First-principles data

monoclinic C8H8Br2CoN2S2 (C2/c, #15) was studied in r²SCAN+rVV10, where its bromine electric field gradient (Vzz) equals 17.4 ×10²¹ V/m², its EFG asymmetry parameter η at the Br site equals 0.17, its modulus of the bromine nuclear quadrupole coupling e²Qq/h equals 130 MHz and its max. NQR freq. (Br) equals 65.4 MHz.
La4RhSb (C2/c) was studied in r2SCAN, where its rhodium electric field gradient (Vzz) equals 19.4 ×10²¹ V/m², its EFG asymmetry parameter η at the Rh site equals 0.39, its antimony electric field gradient (Vzz) equals 9.98 ×10²¹ V/m², its EFG asymmetry parameter η at the Sb site equals 0.01, its modulus of the antimony nuclear quadrupole coupling e²Qq/h equals 131 MHz and its max. NQR freq. (Sb) equals 39.3 MHz.
Cs2RbSrBr5 (Immm) was studied in r²SCAN+rVV10, where its cesium electric field gradient (Vzz) equals -5.69 ×10²¹ V/m², its EFG asymmetry parameter η at the Cs site equals 0.02, its modulus of the cesium nuclear quadrupole coupling e²Qq/h equals 0.472 MHz, its max. NQR freq. (Cs) equals 0.101 MHz, its rubidium electric field gradient (Vzz) equals -1.41 ×10²¹ V/m² and its EFG asymmetry parameter η at the Rb site equals 0.90.
rhombohedral KOCN (R3m, #160) was studied in r2SCAN, where its oxygen electric field gradient (Vzz) equals 11.5 ×10²¹ V/m², its EFG asymmetry parameter η at the O site equals 0.00, its modulus of the oxygen nuclear quadrupole coupling e²Qq/h equals 7.11 MHz, its max. NQR freq. (O) equals 2.13 MHz, its nitrogen electric field gradient (Vzz) equals -1.24 ×10²¹ V/m² and its EFG asymmetry parameter η at the N site equals 0.00.
Zn(HSO4)2 (P21/c) was studied in r2SCAN, where its zinc electric field gradient (Vzz) equals 2.23 ×10²¹ V/m², its EFG asymmetry parameter η at the Zn site equals 0.34, its modulus of the zinc nuclear quadrupole coupling e²Qq/h equals 6.57 MHz, its max. NQR freq. (Zn) equals 1.93 MHz, its hydrogen electric field gradient (Vzz) equals 3.00 ×10²¹ V/m² and its EFG asymmetry parameter η at the H site equals 0.17.
Within r2SCAN, tetragonal Ga3Hf2 (P4/m, #83) is found to have a hafnium electric field gradient (Vzz) of -12.8 ×10²¹ V/m², an EFG asymmetry parameter η at the Hf site of 0.56, a modulus of the hafnium nuclear quadrupole coupling e²Qq/h of 1043 MHz and a max. NQR freq. (Hf) of 216 MHz.
Within r2SCAN, tetragonal Fe12Sc (I4/mmm, #139) is found to have a scandium electric field gradient (Vzz) of -1.08 ×10²¹ V/m², an EFG asymmetry parameter η at the Sc site of 0.00, a modulus of the scandium nuclear quadrupole coupling e²Qq/h of 5.73 MHz and a max. NQR freq. (Sc) of 1.23 MHz.
EuSnSi3O9 (P-6c2) was studied in r2SCAN, where its silicon electric field gradient (Vzz) equals 2.45 ×10²¹ V/m² and its EFG asymmetry parameter η at the Si site equals 0.62.
Within r2SCAN, Au3Zn2Al2 (C2/m) is found to have a zinc electric field gradient (Vzz) of 3.79 ×10²¹ V/m², an EFG asymmetry parameter η at the Zn site of 0.62, a modulus of the zinc nuclear quadrupole coupling e²Qq/h of 11.2 MHz, a max. NQR freq. (Zn) of 3.15 MHz, an aluminum electric field gradient (Vzz) of -1.20 ×10²¹ V/m² and an EFG asymmetry parameter η at the Al site of 0.52.
monoclinic MnS3O9 (Cc, #9) was studied in r²SCAN+U, where its manganese electric field gradient (Vzz) equals 7.43 ×10²¹ V/m², its EFG asymmetry parameter η at the Mn site equals 0.14, its modulus of the manganese nuclear quadrupole coupling e²Qq/h equals 59.3 MHz and its max. NQR freq. (Mn) equals 17.7 MHz.
Fe3ZnSb12 (R-3) was studied in r2SCAN, where its iron electric field gradient (Vzz) equals -4.62 ×10²¹ V/m², its EFG asymmetry parameter η at the Fe site equals 0.66, its zinc electric field gradient (Vzz) equals 0.30 ×10²¹ V/m², its EFG asymmetry parameter η at the Zn site equals 0.00, its modulus of the zinc nuclear quadrupole coupling e²Qq/h equals 0.882 MHz and its max. NQR freq. (Zn) equals 0.264 MHz.
Within r2SCAN, monoclinic W3Hf2Si4 (P21/c, #14) is found to have a hafnium electric field gradient (Vzz) of -3.03 ×10²¹ V/m², an EFG asymmetry parameter η at the Hf site of 0.48, a modulus of the hafnium nuclear quadrupole coupling e²Qq/h of 247 MHz and a max. NQR freq. (Hf) of 51.6 MHz.
Within r²SCAN+U, orthorhombic TiPO4 (Pnma, #62) is found to have a titanium electric field gradient (Vzz) of 2.00 ×10²¹ V/m², an EFG asymmetry parameter η at the Ti site of 0.62, a modulus of the titanium nuclear quadrupole coupling e²Qq/h of 11.9 MHz, a max. NQR freq. (Ti) of 2.45 MHz, a phosphorus electric field gradient (Vzz) of -1.51 ×10²¹ V/m² and an EFG asymmetry parameter η at the P site of 0.96.
RbTlTcBr6 (C2/c) was studied in r²SCAN+rVV10, where its technetium electric field gradient (Vzz) equals -0.40 ×10²¹ V/m², its EFG asymmetry parameter η at the Tc site equals 0.20, its modulus of the technetium nuclear quadrupole coupling e²Qq/h equals 1.24 MHz and its max. NQR freq. (Tc) equals 0.206 MHz.
tetragonal Bi2Sc2Ca2P (I4/mmm, #139) was studied in r²SCAN+rVV10, where its calcium electric field gradient (Vzz) equals -3.54 ×10²¹ V/m², its EFG asymmetry parameter η at the Ca site equals 0.00, its modulus of the calcium nuclear quadrupole coupling e²Qq/h equals 3.49 MHz, its max. NQR freq. (Ca) equals 0.749 MHz, its scandium electric field gradient (Vzz) equals -9.53 ×10²¹ V/m² and its EFG asymmetry parameter η at the Sc site equals 0.25.
tetragonal Ni2NbHfSi4 (P4mm, #99) was studied in r2SCAN, where its hafnium electric field gradient (Vzz) equals -4.53 ×10²¹ V/m², its EFG asymmetry parameter η at the Hf site equals 0.00, its modulus of the hafnium nuclear quadrupole coupling e²Qq/h equals 369 MHz, its max. NQR freq. (Hf) equals 79.0 MHz, its niobium electric field gradient (Vzz) equals -4.04 ×10²¹ V/m² and its EFG asymmetry parameter η at the Nb site equals 0.00.
Within r2SCAN, tetragonal SnTl2La (P4/mmm, #123) is found to have a tin electric field gradient (Vzz) of 22.0 ×10²¹ V/m² and an EFG asymmetry parameter η at the Sn site of 0.00.
tetragonal Al2AuMo (P4/mmm, #123) was studied in r2SCAN, where its molybdenum electric field gradient (Vzz) equals -2.40 ×10²¹ V/m², its EFG asymmetry parameter η at the Mo site equals 0.00, its modulus of the molybdenum nuclear quadrupole coupling e²Qq/h equals 1.28 MHz, its max. NQR freq. (Mo) equals 0.383 MHz, its aluminum electric field gradient (Vzz) equals 2.64 ×10²¹ V/m² and its EFG asymmetry parameter η at the Al site equals 0.40.
tetragonal PtNi3Zr2Si4 (P-4m2, #115) was studied in r2SCAN, where its zirconium electric field gradient (Vzz) equals 2.30 ×10²¹ V/m², its EFG asymmetry parameter η at the Zr site equals 0.06, its modulus of the zirconium nuclear quadrupole coupling e²Qq/h equals 9.80 MHz and its max. NQR freq. (Zr) equals 2.94 MHz.
Within r²SCAN+U, monoclinic CrAgO2F2 (P21/m, #11) is found to have a silver electric field gradient (Vzz) of 4.25 ×10²¹ V/m², an EFG asymmetry parameter η at the Ag site of 0.24, a chromium electric field gradient (Vzz) of -3.61 ×10²¹ V/m², an EFG asymmetry parameter η at the Cr site of 0.23, a modulus of the chromium nuclear quadrupole coupling e²Qq/h of 13.1 MHz and a max. NQR freq. (Cr) of 6.61 MHz.
Within r2SCAN, orthorhombic AgYBaS3 (Cmcm, #63) is found to have an yttrium electric field gradient (Vzz) of 2.89 ×10²¹ V/m² and an EFG asymmetry parameter η at the Y site of 0.28.
Within r2SCAN, orthorhombic Co3Fe2Ca2C4 (Fmmm, #69) is found to have a calcium electric field gradient (Vzz) of -2.76 ×10²¹ V/m², an EFG asymmetry parameter η at the Ca site of 0.55, a modulus of the calcium nuclear quadrupole coupling e²Qq/h of 2.73 MHz, a max. NQR freq. (Ca) of 0.566 MHz, an iron electric field gradient (Vzz) of -0.75 ×10²¹ V/m² and an EFG asymmetry parameter η at the Fe site of 0.31.
triclinic Cs2As2Te5 (P-1, #2) was studied in r²SCAN+rVV10, where its cesium electric field gradient (Vzz) equals 6.51 ×10²¹ V/m², its EFG asymmetry parameter η at the Cs site equals 0.36, its modulus of the cesium nuclear quadrupole coupling e²Qq/h equals 0.540 MHz, its max. NQR freq. (Cs) equals 0.114 MHz, its arsenic electric field gradient (Vzz) equals -10.6 ×10²¹ V/m² and its EFG asymmetry parameter η at the As site equals 0.74.
Within r2SCAN, tetragonal Sn4AuCr (P4/mcc, #124) is found to have a chromium electric field gradient (Vzz) of -1.73 ×10²¹ V/m², an EFG asymmetry parameter η at the Cr site of 0.00, a modulus of the chromium nuclear quadrupole coupling e²Qq/h of 6.27 MHz, a max. NQR freq. (Cr) of 3.13 MHz, a tin electric field gradient (Vzz) of -13.8 ×10²¹ V/m² and an EFG asymmetry parameter η at the Sn site of 0.13.
orthorhombic Sn2Ca7GeN2 (Cmmm, #65) was studied in r2SCAN, where its nitrogen electric field gradient (Vzz) equals 1.07 ×10²¹ V/m², its EFG asymmetry parameter η at the N site equals 0.54, its modulus of the nitrogen nuclear quadrupole coupling e²Qq/h equals 0.527 MHz and its max. NQR freq. (N) equals 0.466 MHz.
Within r2SCAN, Ta4CuP (P4/mcc) is found to have a tantalum electric field gradient (Vzz) of 10.4 ×10²¹ V/m², an EFG asymmetry parameter η at the Ta site of 0.18, a modulus of the tantalum nuclear quadrupole coupling e²Qq/h of 795 MHz, a max. NQR freq. (Ta) of 170 MHz, a copper electric field gradient (Vzz) of 0.67 ×10²¹ V/m² and an EFG asymmetry parameter η at the Cu site of 0.00.
trigonal AgIrRb2H6 (P-3m1, #164) was studied in r2SCAN, where its rubidium electric field gradient (Vzz) equals 5.46 ×10²¹ V/m², its EFG asymmetry parameter η at the Rb site equals 0.00, its modulus of the rubidium nuclear quadrupole coupling e²Qq/h equals 17.6 MHz, its max. NQR freq. (Rb) equals 8.81 MHz, its silver electric field gradient (Vzz) equals -22.8 ×10²¹ V/m² and its EFG asymmetry parameter η at the Ag site equals 0.00.
tetragonal RuFeTi6 (I4/mmm, #139) was studied in r2SCAN, where its iron electric field gradient (Vzz) equals -0.41 ×10²¹ V/m², its EFG asymmetry parameter η at the Fe site equals 0.52, its ruthenium electric field gradient (Vzz) equals -1.21 ×10²¹ V/m², its EFG asymmetry parameter η at the Ru site equals 0.16, its modulus of the ruthenium nuclear quadrupole coupling e²Qq/h equals 13.5 MHz and its max. NQR freq. (Ru) equals 4.02 MHz.
Within r2SCAN, monoclinic NpAcSr2N4 (P2/m, #10) is found to have an actinium electric field gradient (Vzz) of -60.4 ×10²¹ V/m² and an EFG asymmetry parameter η at the Ac site of 0.63.
Within r2SCAN, trigonal RhSrSbO6 (P312, #149) is found to have an antimony electric field gradient (Vzz) of 4.96 ×10²¹ V/m², an EFG asymmetry parameter η at the Sb site of 0.00, a modulus of the antimony nuclear quadrupole coupling e²Qq/h of 65.1 MHz, a max. NQR freq. (Sb) of 19.5 MHz, an oxygen electric field gradient (Vzz) of 7.45 ×10²¹ V/m² and an EFG asymmetry parameter η at the O site of 0.93.
Within r2SCAN, YRh2Sn4 (Pnma) is found to have an yttrium electric field gradient (Vzz) of 4.10 ×10²¹ V/m² and an EFG asymmetry parameter η at the Y site of 0.32.
orthorhombic Ir5Fe (Amm2, #38) was studied in r2SCAN, where its iron electric field gradient (Vzz) equals 0.68 ×10²¹ V/m² and its EFG asymmetry parameter η at the Fe site equals 0.77.